Calculated properties

[HISS+SOC] orthorhombic palladium monogermanide: D(E) averaged from about 0.4 eV below to about 0.4 eV above E_F = 0.203 states/eV per atom
[r²SCAN] NbMo4 (I4/m): D(E) averaged from about 0.4 eV below to about 0.4 eV above E_F = 0.506 states/eV per atom
[r2SCAN+rVV10] Cr4HfTi (F-43m), 1:1 superlattice: D(E) averaged from about 0.4 eV below to about 0.4 eV above E_F = 0.613 states/eV per atom
[HSE] Co2Cu3Pd3 (Pmmm), 1 + 1 superlattice (remark: doubtful: it relaxed to a cell whose proportions differ from the given one's by over 8%): D(E) averaged from about 0.4 eV below to about 0.4 eV above E_F = 0.238 states/eV per atom, DOS spin polarization near E_F = -18.50 %, maximum local spin moment = 2.622 Bohr magnetons
[r2SCAN+SOC] CHfMgNb (P2/m), 1:1 superlattice: D(E) averaged from about 0.4 eV below to about 0.4 eV above E_F = 0.541 states/eV per atom
[GGA-PBEsol] Al10CuIr (Pmmm), 2:2 superlattice: D(E) averaged from about 0.4 eV below to about 0.4 eV above E_F = 0.345 states/eV per atom
[GGA-PBEsol] MnNNi (P2/m), 1:1 superlattice: D(E) averaged from about 0.4 eV below to about 0.4 eV above E_F = 0.667 states/eV per atom, DOS spin polarization near E_F = -9.54 %, maximum local spin moment = 1.456 Bohr magnetons
[r²SCAN] Cu2O3Pb (Pmmn): D(E) averaged from about 0.4 eV below to about 0.4 eV above E_F = 0.324 states/eV per atom